* AgSn2 (Fm-3m): HSE06 calculated band gap 0.0 eV
* C11b Zr2Pd, under +3% shear between [110] and [001]: EAM (force field) min. optical phonon freq. at Γ (imag. as negative) 139.7 1/cm
* Ca4Sc6O13 (I-43m): PBEsol (remark: doubtful) hole effective mass (harmonic mean over directions) 6.037 m0
* Rb4MgP2 (R-3m): HSEsol calculated direct gap Eg,dir 1.204 eV, hole effective mass (harmonic mean over directions) 2.078 m0